Calculated properties

At the PBEsol level, Ni2Cl5F3 (Cm, No. 8) (remark: not the ground state; without LO-TO splitting) shows a highest zone-center phonon of 584 cm⁻¹.
At the rVV10 level, ZrPt2SSe5 (P3m1) (remark: without LO-TO splitting) shows a highest zone-center phonon of 292 cm⁻¹.